At the DFT-HSE06 level, the Hg<sub>2</sub>Cd<sub>3</sub>SeTe<sub>4</sub>(11-20) surface in R3m (9.1 Å thick film) shows a surface energy σ of 0.18 J/m².
At the CHGNet 0.3.0 (machine-learned potential) level, the (001) surface of VSi2O6 in C2/c (7.5 Å film) shows a surface energy σ of 1.02 J/m².
According to DFT-HSE06, the (110) surface of NiCuAl2 in P4/mmm (6.1 Å film) (remark: doubtful: it includes the strain energy of another functional's geometry) has a surface energy σ of 1.39 J/m².
According to DFT-HSE06, the ZnLa<sub>2</sub>Mg(110) surface in P4/mmm (8.0 Å thick film) (remark: doubtful: it includes the strain energy of another functional's geometry) has a surface energy σ of 0.83 J/m².